- FeCr2Te4 (C2/m): MS0 density of states within about 0.2 eV of the Fermi energy 0.261 states/eV per atom, spin polarization near the Fermi level 47.80 %, maximum spin magnetic moment on a single atom 3.129 μB
- ordered CuNbSe₀.₅S₂.₅ (Cm, no. 8): SevenNet-0 (machine-learned potential) volume 17.1 Å^3/atom